LaFe2Si in R3m, (11-20) surface, 7.8 Å film by PBEsol => γ$_{surf}$ 1.85 J/m²
FePSe in P21/c, (001) surface, 7.9 Å film by PBEsol => γ$_{surf}$ 0.90 J/m²
AgLaSrSTe$_{2}$ in No. 63, (010) face, 14.4 Å slab by WC (remark: doubtful: it includes the strain energy of another functional's geometry) => γ$_{surf}$ 0.61 J/m²
LaBa$_{3}$S$_{4}$ in No. 13, (010) face, 8.7 Å slab by PET-MAD-S 1.6 (machine-learned potential) => γ$_{surf}$ 0.62 J/m²
Pd$_{4}$Te in No. 114, (110) face, 11.4 Å slab by HISS (remark: doubtful: it includes the strain energy of another functional's geometry) => γ$_{surf}$ 1.23 J/m²
AlZnPdTi in No. 216, (110) face, 8.7 Å slab by optB86b-vdW (remark: doubtful: it includes the strain energy of another functional's geometry) => γ$_{surf}$ 1.55 J/m²
AgMgBa in No. 62, (001) face, 13.5 Å slab by r2SCAN => γ$_{surf}$ 0.55 J/m²
InPtRhSc in No. 119, (100) face, 8.5 Å slab by HSE12s (remark: doubtful: it includes the strain energy of another functional's geometry) => γ$_{surf}$ 1.58 J/m²
Ni$_{4}$PtCo$_{2}$ in No. 44, (100) face, 5.1 Å slab by BEEF-vdW (remark: doubtful: it includes the strain energy of another functional's geometry) => γ$_{surf}$ 2.19 J/m²
GaIrFeTi in No. 216, (110) face, 8.4 Å slab by PBEsol => γ$_{surf}$ 2.46 J/m²
ordered PbS$_{0.2}$Se$_{0.4}$Te$_{0.4}$ in No. 44, (010) face, 9.3 Å slab by HSE06 (remark: doubtful: it includes the strain energy of another functional's geometry) => γ$_{surf}$ 0.18 J/m²
HfN in P63/mmc, (10-10) surface, 10.8 Å film by HSE06 (remark: doubtful: it includes the strain energy of another functional's geometry) => γ$_{surf}$ 2.18 J/m²
SnPd$_{2}$Ti in No. 139, (100) face, 6.4 Å slab by PET-OMat-S (machine-learned potential) => γ$_{surf}$ 1.25 J/m²
Bi$_{2}$CdCa$_{2}$ in No. 36, (100) face, 4.7 Å slab by PBEsol => γ$_{surf}$ 0.69 J/m²
PtRuTa$_{2}$ in No. 12, (001) face, 4.8 Å slab by HSE06 (remark: doubtful: it includes the strain energy of another functional's geometry) => γ$_{surf}$ 2.28 J/m²
PdSr$_{2}$ in No. 62, (001) face, 19.3 Å slab by PBEsol => γ$_{surf}$ 0.49 J/m²